Calculated properties

r2SCAN run on hydrogen interstitial (H_i) in amorphous InGaZnO4, 168-atom sample no. 6, Fermi level at the conduction band minimum, against ½H2 (remark: a learned potential made the glass; the activation energy is too high, to judge by measurements) finished: ΔEf(min) + ΔEm(long-range) for charge state +1 = 0.24 eV
HISS run on interstitial H in amorphous In-Ga-Zn-O with an In:Ga:Zn atomic ratio of 4:2:3, 168-atom sample no. 4, Fermi level at the conduction band minimum, against ½H2 (remark: a learned potential made the glass; the activation energy is too high, to judge by measurements) finished: ΔEf(min) + ΔEm(long-range) for charge state +1 = 0.61 eV